Calculated properties

1. monoclinic MnSbSe2I (space group C2/m), neutral Mn vacancy (VMn) (next to 4 I and 2 Se), 30 atoms per supercell: r2SCAN meta-GGA average outward relaxation of the first-neighbor shell around the defect 0.039 Å, max. displacement of host atoms 0.135 Å
2. orthorhombic VTiO4 (space group Pmn2_1): HSEsol net magnetic moment μ 0.17 μB per atom
3. orthorhombic Au3AgCs4O4 (space group Fmm2): SevenNet-l3i5 (machine-learned potential) shear sound speed (polycrystalline) 1.151 km s⁻¹, θD^el 125.8 K
4. tetragonal NiCoFe2 (space group P4/mmm): DFT (PBEsol) net magnetic moment μ 1.97 μB per atom
5. hexagonal WNbSe2Te2 (space group P-6m2), Br-for-Se substitution (BrSe), 1 of 8 replaced: r2SCAN meta-GGA density of states within about 0.4 eV of the Fermi energy 0.567 states/eV per atom
6. Al5PAs3Sb (space group Cm): HSE06@PBE calculated Eg 1.45 eV
7. MgHgS2 (space group P4/mmm), (110) surface, 16.3 Å film: DFT (PBEsol) work function 4.90 eV
8. orthorhombic Mo2Ta (110) (space group Fmmm), film 5.3 angstroms in thickness: DFT (PBE) surface energy γ 2.96 J/m2
9. rhombohedral IrRu5 (space group R32), neutral Ir vacancy (VIr), supercell of 24 atoms, under iridium-rich conditions: r2SCAN meta-GGA energy of formation 3.08 eV
10. Ga3Pt2, film, in (0001) orientation,, ~10 Å thick: RPBE calculated Eg 0.00 eV
11. orthorhombic ordered CoGe0.25Si0.75 (space group Amm2): DFT (PBEsol) density of states within about 0.4 eV of the Fermi energy 0.705 states/eV per atom, spin polarization near the Fermi level -4.87 %, max. atomic spin moment ms 0.454 μ_B
12. monoclinic Al4TaTi (100) (space group P2/m), film 12.1 angstroms in thickness: PET-OMat-S (machine-learned potential) surface energy γ 1.65 J/m2
13. phenacite-type germanium nitride (0001), film 4.7 angstroms in thickness: HSE06@PBE calculated direct gap Eg,dir 1.383 eV
14. orthorhombic LiAlBr4 (lithium tetrabromoaluminate) (space group Cmmm): PW91 calculated direct gap Eg,dir 2.494 eV
15. orthorhombic CuAgO (space group Cmme), neutral Ag vacancy (VAg), 24 atoms per supercell: DFT (PBE) calculated largest Eg near the Fermi energy 0.448 eV, calculated highest occupied to lowest unoccupied eigenvalue gap 0.000 eV
16. rhombohedral CuAu6 (space group R-3m), neutral Cu vacancy (VCu), 28 atoms per supercell: DFT (PBE) density of states within about 0.4 eV of the Fermi energy 0.310 states/eV per atom
17. trigonal ordered Mg0.5Cd0.5 (space group P3m1): r2SCAN meta-GGA density of states within about 0.4 eV of the Fermi energy 0.353 states/eV per atom
18. ordered InTe0.25S0.75, atomically thin sheet: HSE06 hybrid DFT (remark: doubtful) electron affinity χ 3.52 eV
19. L1₁-ordered CuPt (10-10), film 6.3 angstroms in thickness: AM05 work function 5.17 eV
20. tetragonal ordered Si2.5Ge1.5C (space group I-4m2): rev-vdW-DF2 density of states within about 0.2 eV of the Fermi energy 0.116 states/eV per atom
21. MgZn3S4 (space group P-43m): DFT (PBEsol) excess enthalpy over a mechanical mixture of F-43m ZnS and F-43m MgS 11.63 meV per atom
22. monoclinic GeSi2N4 (010) (space group P2_1/m), film 7.5 angstroms in thickness: PET-OMat-S+D3(BJ) (machine-learned potential) surface energy γ 2.77 J/m2
23. InGaSe2 (space group R3m): PET-OMAD-S+D3(BJ) (machine-learned potential) GH 19.96 GPa, polycrystalline Young's modulus (Hill) 50.48 GPa, c11 79.86 GPa, c12 28.31 GPa, c13 16.25 GPa, c33 51.24 GPa
24. chalcopyrite silver aluminum selenide (110), film 10.4 angstroms in thickness: HSE06@PBE calculated Eg 2.65 eV [experimental value: bulk AgAlSe2 (chalcopyrite, I-42d): band gap 2.55 eV]